Relaxed structures from a DFT study of H2 adsorbed on Si-terminated tetragonal WSi2(112) precovered with 7.2 F per nm²

They can include metastable forms and reference structures, such as a clean host or a free molecule. Learned potentials proposed many of the starting structures, and made any amorphous part.

A slab (F9H2Si60W24), relaxed in rev-vdW-DF2 with the first 48 atoms held:
95
Lattice="12.8777 0 0 -3.2607 9.6582 0 0 0 25" pbc="T T F"
Si 3.079 3.092 6
Si 9.518 3.092 6
Si -0.154 6.311 6
Si 6.285 6.311 6
Si 3.051 9.531 6
Si 9.49 9.531 6
Si 5.51 2.3 6.67
Si 11.949 2.3 6.67
Si 2.276 5.519 6.67
Si 8.715 5.519 6.67
Si -0.957 8.739 6.67
Si 5.482 8.739 6.67
W 1.479 1.485 7.322
W 7.918 1.485 7.322
W 4.685 4.705 7.322
W 11.124 4.705 7.322
W 1.451 7.924 7.322
W 7.89 7.924 7.322
Si 3.887 0.671 7.973
Si 10.326 0.671 7.973
Si 0.654 3.89 7.973
Si 7.093 3.89 7.973
Si 3.86 7.109 7.973
Si 10.299 7.109 7.973
Si 3.085 3.098 8.643
Si 9.524 3.098 8.643
Si -0.148 6.317 8.643
Si 6.29 6.317 8.643
Si 3.057 9.537 8.643
Si 9.496 9.537 8.643
W 5.493 2.283 9.294
W 11.932 2.283 9.294
W 2.26 5.503 9.294
W 8.699 5.503 9.294
W -0.973 8.722 9.294
W 5.465 8.722 9.294
Si 1.462 1.468 9.946
Si 7.901 1.468 9.946
Si 4.668 4.688 9.946
Si 11.107 4.688 9.946
Si 1.435 7.907 9.946
Si 7.874 7.907 9.946
Si 3.893 0.676 10.616
Si 10.332 0.676 10.616
Si 0.66 3.896 10.616
Si 7.099 3.896 10.616
Si 3.866 7.115 10.616
Si 10.304 7.115 10.616
W 9.5 3.086 11.23
W 9.49 9.519 11.226
W 3.075 3.097 11.264
W -0.153 6.314 11.266
W 6.279 6.315 11.254
W 3.058 9.529 11.264
Si 5.504 2.288 11.867
Si 2.27 5.511 11.879
Si -0.958 8.743 11.869
Si 5.495 8.745 11.888
Si 11.944 2.298 11.973
Si 8.709 5.512 11.964
Si 11.122 4.701 12.731
Si 1.448 1.462 12.786
Si 7.896 1.467 12.792
Si 4.652 4.689 12.786
Si 1.428 7.903 12.782
Si 7.871 7.89 12.777
W 3.919 0.682 13.14
W 7.078 3.901 13.135
W 3.876 7.133 13.146
W 10.356 0.707 13.197
W 0.705 3.921 13.171
W 10.345 7.162 13.153
Si 9.587 3.107 13.783
Si 9.483 9.5 13.781
Si 3.049 3.038 13.861
Si -0.194 6.277 13.854
Si 6.248 6.325 13.857
Si 3.012 9.492 13.871
Si 5.546 2.371 14.477
Si 2.311 5.619 14.481
Si 5.531 8.833 14.511
Si -0.923 8.854 14.478
Si 8.335 4.866 14.976
F 9.394 6.185 15.046
F -0.342 2.901 15.085
Si 11.375 1.669 15.348
F 5.504 2.312 16.09
F 2.265 5.545 16.094
F 5.455 8.735 16.122
F -1.004 8.773 16.088
F 12.235 0.72 16.343
F 10.443 2.408 16.443
F 8.152 4.664 16.543
H -1.096 5.078 16.907
H -1.164 5.822 17.002

A slab (F9H2Si60W24), relaxed in rev-vdW-DF2 with the first 48 atoms held:
95
Lattice="12.8777 0 0 -3.2607 9.6582 0 0 0 25" pbc="T T F"
Si 3.079 3.092 6
Si 9.518 3.092 6
Si -0.154 6.311 6
Si 6.285 6.311 6
Si 3.051 9.531 6
Si 9.49 9.531 6
Si 5.51 2.3 6.67
Si 11.949 2.3 6.67
Si 2.276 5.519 6.67
Si 8.715 5.519 6.67
Si -0.957 8.739 6.67
Si 5.482 8.739 6.67
W 1.479 1.485 7.322
W 7.918 1.485 7.322
W 4.685 4.705 7.322
W 11.124 4.705 7.322
W 1.451 7.924 7.322
W 7.89 7.924 7.322
Si 3.887 0.671 7.973
Si 10.326 0.671 7.973
Si 0.654 3.89 7.973
Si 7.093 3.89 7.973
Si 3.86 7.109 7.973
Si 10.299 7.109 7.973
Si 3.085 3.098 8.643
Si 9.524 3.098 8.643
Si -0.148 6.317 8.643
Si 6.29 6.317 8.643
Si 3.057 9.537 8.643
Si 9.496 9.537 8.643
W 5.493 2.283 9.294
W 11.932 2.283 9.294
W 2.26 5.503 9.294
W 8.699 5.503 9.294
W -0.973 8.722 9.294
W 5.465 8.722 9.294
Si 1.462 1.468 9.946
Si 7.901 1.468 9.946
Si 4.668 4.688 9.946
Si 11.107 4.688 9.946
Si 1.435 7.907 9.946
Si 7.874 7.907 9.946
Si 3.893 0.676 10.616
Si 10.332 0.676 10.616
Si 0.66 3.896 10.616
Si 7.099 3.896 10.616
Si 3.866 7.115 10.616
Si 10.304 7.115 10.616
W 3.07 3.093 11.264
W 9.529 3.104 11.302
W -0.149 6.309 11.261
W 6.283 6.302 11.278
W 3.038 9.527 11.261
W 9.488 9.527 11.28
Si 5.481 2.289 11.87
Si 2.278 5.508 11.874
Si -0.967 8.742 11.88
Si 5.478 8.712 11.877
Si 11.936 2.288 11.999
Si 8.696 5.511 12.004
Si 11.167 4.74 12.577
Si 7.832 1.419 12.682
Si 1.463 1.476 12.724
Si 7.892 7.92 12.721
Si 4.657 4.683 12.781
Si 1.423 7.888 12.762
W 3.908 0.672 13.149
W 3.854 7.123 13.144
W 10.293 0.695 13.158
W 0.717 3.933 13.158
W 7.097 3.868 13.161
W 10.352 7.15 13.151
Si -0.19 6.24 13.846
Si 9.318 2.908 13.915
Si 3.048 3.026 13.859
Si 6.188 6.434 13.867
Si 2.981 9.493 13.875
Si 9.572 9.455 13.867
Si 5.51 2.394 14.496
Si 2.343 5.594 14.485
Si -0.728 8.664 14.5
Si 5.367 8.966 14.509
Si 11.664 1.547 14.986
F -0.223 2.921 15.039
Si 7.939 5.235 14.991
F 9.323 6.205 15.043
F 10.066 3.648 15.218
F 5.457 2.31 16.109
F 2.271 5.506 16.098
F -0.84 8.602 16.113
F 5.344 8.861 16.123
F 11.495 1.35 16.558
F 7.716 5.076 16.561
H 8.729 7.927 17.126
H 8.076 8.298 17.169

A slab (F9H2Si60W24), relaxed in rev-vdW-DF2 with the first 48 atoms held:
95
Lattice="12.8777 0 0 -3.2607 9.6582 0 0 0 25" pbc="T T F"
Si 3.079 3.092 6
Si 9.518 3.092 6
Si -0.154 6.311 6
Si 6.285 6.311 6
Si 3.051 9.531 6
Si 9.49 9.531 6
Si 5.51 2.3 6.67
Si 11.949 2.3 6.67
Si 2.276 5.519 6.67
Si 8.715 5.519 6.67
Si -0.957 8.739 6.67
Si 5.482 8.739 6.67
W 1.479 1.485 7.322
W 7.918 1.485 7.322
W 4.685 4.705 7.322
W 11.124 4.705 7.322
W 1.451 7.924 7.322
W 7.89 7.924 7.322
Si 3.887 0.671 7.973
Si 10.326 0.671 7.973
Si 0.654 3.89 7.973
Si 7.093 3.89 7.973
Si 3.86 7.109 7.973
Si 10.299 7.109 7.973
Si 3.085 3.098 8.643
Si 9.524 3.098 8.643
Si -0.148 6.317 8.643
Si 6.29 6.317 8.643
Si 3.057 9.537 8.643
Si 9.496 9.537 8.643
W 5.493 2.283 9.294
W 11.932 2.283 9.294
W 2.26 5.503 9.294
W 8.699 5.503 9.294
W -0.973 8.722 9.294
W 5.465 8.722 9.294
Si 1.462 1.468 9.946
Si 7.901 1.468 9.946
Si 4.668 4.688 9.946
Si 11.107 4.688 9.946
Si 1.435 7.907 9.946
Si 7.874 7.907 9.946
Si 3.893 0.676 10.616
Si 10.332 0.676 10.616
Si 0.66 3.896 10.616
Si 7.099 3.896 10.616
Si 3.866 7.115 10.616
Si 10.304 7.115 10.616
W 9.5 3.086 11.23
W 9.49 9.519 11.226
W 3.075 3.097 11.262
W -0.153 6.314 11.268
W 6.278 6.315 11.254
W 3.058 9.529 11.264
Si 5.505 2.288 11.867
Si 2.27 5.512 11.879
Si -0.957 8.743 11.869
Si 5.495 8.745 11.888
Si 11.944 2.298 11.972
Si 8.709 5.513 11.964
Si 11.121 4.701 12.731
Si 1.448 1.462 12.787
Si 7.896 1.467 12.791
Si 4.653 4.69 12.784
Si 1.427 7.903 12.785
Si 7.87 7.889 12.779
W 3.919 0.683 13.138
W 7.078 3.901 13.134
W 3.877 7.132 13.146
W 10.356 0.707 13.196
W 0.706 3.921 13.172
W 10.346 7.163 13.153
Si 9.586 3.108 13.783
Si 9.48 9.501 13.781
Si 3.05 3.039 13.859
Si -0.194 6.277 13.857
Si 6.248 6.326 13.857
Si 3.011 9.493 13.87
Si 5.54 2.376 14.478
Si 2.321 5.609 14.48
Si 5.529 8.836 14.511
Si -0.936 8.871 14.477
Si 8.332 4.867 14.977
F -0.346 2.907 15.081
F 9.397 6.18 15.051
Si 11.373 1.675 15.348
F 5.501 2.317 16.09
F 2.274 5.535 16.094
F 5.453 8.736 16.122
F -1.015 8.802 16.088
F 12.234 0.725 16.342
F 10.437 2.409 16.442
F 8.145 4.662 16.543
H 2.081 2.003 17.012
H 2.199 2.744 17.065

A slab (F9H2Si60W24), relaxed in rev-vdW-DF2 with the first 48 atoms held:
95
Lattice="12.8777 0 0 -3.2607 9.6582 0 0 0 25" pbc="T T F"
Si 3.079 3.092 6
Si 9.518 3.092 6
Si -0.154 6.311 6
Si 6.285 6.311 6
Si 3.051 9.531 6
Si 9.49 9.531 6
Si 5.51 2.3 6.67
Si 11.949 2.3 6.67
Si 2.276 5.519 6.67
Si 8.715 5.519 6.67
Si -0.957 8.739 6.67
Si 5.482 8.739 6.67
W 1.479 1.485 7.322
W 7.918 1.485 7.322
W 4.685 4.705 7.322
W 11.124 4.705 7.322
W 1.451 7.924 7.322
W 7.89 7.924 7.322
Si 3.887 0.671 7.973
Si 10.326 0.671 7.973
Si 0.654 3.89 7.973
Si 7.093 3.89 7.973
Si 3.86 7.109 7.973
Si 10.299 7.109 7.973
Si 3.085 3.098 8.643
Si 9.524 3.098 8.643
Si -0.148 6.317 8.643
Si 6.29 6.317 8.643
Si 3.057 9.537 8.643
Si 9.496 9.537 8.643
W 5.493 2.283 9.294
W 11.932 2.283 9.294
W 2.26 5.503 9.294
W 8.699 5.503 9.294
W -0.973 8.722 9.294
W 5.465 8.722 9.294
Si 1.462 1.468 9.946
Si 7.901 1.468 9.946
Si 4.668 4.688 9.946
Si 11.107 4.688 9.946
Si 1.435 7.907 9.946
Si 7.874 7.907 9.946
Si 3.893 0.676 10.616
Si 10.332 0.676 10.616
Si 0.66 3.896 10.616
Si 7.099 3.896 10.616
Si 3.866 7.115 10.616
Si 10.304 7.115 10.616
W 9.5 3.086 11.23
W 9.49 9.519 11.226
W 3.075 3.097 11.264
W -0.154 6.314 11.267
W 6.279 6.315 11.253
W 3.057 9.529 11.263
Si 5.505 2.289 11.867
Si 2.271 5.512 11.879
Si -0.958 8.743 11.869
Si 5.494 8.746 11.888
Si 11.944 2.297 11.973
Si 8.709 5.512 11.964
Si 11.123 4.701 12.727
Si 1.448 1.462 12.787
Si 7.896 1.466 12.794
Si 4.652 4.69 12.79
Si 1.427 7.903 12.784
Si 7.871 7.889 12.775
W 3.919 0.683 13.14
W 7.078 3.902 13.136
W 3.876 7.133 13.145
W 10.357 0.705 13.197
W 0.706 3.921 13.171
W 10.346 7.163 13.153
Si 9.59 3.103 13.781
Si 9.481 9.5 13.781
Si 3.049 3.04 13.863
Si -0.196 6.278 13.855
Si 6.249 6.322 13.855
Si 3.012 9.492 13.871
Si 5.548 2.369 14.477
Si 2.307 5.624 14.479
Si 5.544 8.817 14.511
Si -0.933 8.868 14.478
Si 8.348 4.854 14.976
F -0.346 2.902 15.086
F 9.398 6.179 15.051
Si 11.374 1.669 15.351
F 5.509 2.308 16.091
F 2.247 5.558 16.093
F 5.461 8.719 16.122
F -1.011 8.792 16.087
F 12.237 0.719 16.342
F 10.436 2.399 16.444
F 8.175 4.641 16.543
H 4.972 5.717 16.988
H 5.432 5.131 17.091
